When an O atom (bonded to 1 In and 2 Ga; 3.39 Å from the defect) at an O vacancy holding one H (charge +1; as H on metal; the missing O was bonded to 1 In, 1 Ga and 2 Zn; nearest metals Ga at 1.9 Å, Zn at 2.0 Å, In at 2.1 Å, Zn at 2.6 Å and Ga at 3.5 Å) in amorphous InGaZnO4 (cooled at 270 K/ps) is calculated with r²SCAN (remark: such values missed their lab check; a learned potential made the glass), the NQCC C_Q for ¹⁷O is 4.94 MHz and the EFG tensor asymmetry is 0.83.